DFT results

SevenNet-0 (machine-learned potential) predicts that a neutral vacant magnesium site (4-fold site) in MgSnO₂ (space group P2₁/m) (32-atom cell, chemical potentials of the pure elements) (remark: doubtful: it includes the strain energy of another functional's geometry) has a defect formation enthalpy ΔHf of 3.91 eV.

r2SCAN meta-GGA predicts that a neutral vacant carbon site (site 1 of 3) in Ti₈C₅ (space group R3̄m) (C-rich case, periodic cell with 26 atoms) (remark: doubtful: it includes the strain energy of another functional's geometry) has a defect formation enthalpy ΔHf of 3.11 eV.

r²SCAN+D3(BJ)-ATM predicts that a neutral yttrium interstitial in BiYO₂Te (space group I4mm) (25-atom cell, chemical potentials of the pure elements) has a defect formation enthalpy ΔHf of -0.08 eV.

GGA-PBEsol gives a neutral Te vacancy (site 1 of 4) in SnGe4SeTe4 (space group Cm) (30-atom cell, from the pure elements) (remark: doubtful: it includes the strain energy of another functional's geometry) a defect formation enthalpy ΔHf of 2.77 eV.